{"formula": "[In(H2P2O7)(H2O)5]⁺ cation in water", "case": "octahedral, singlet, ligand bound by 1 phosphoryl O, protonated at phosphoryl O ×2; ligand, in any protonation state: pyrophosphate", "xc": "ωB97M-V/SMD//B3LYP-D4 with no outer waters", "Wiberg bond order from In to the ligand's phosphoryl O": 0.43, "lowest Wiberg bond order from In to water": 0.30, "highest Wiberg bond order from In to water": 0.34}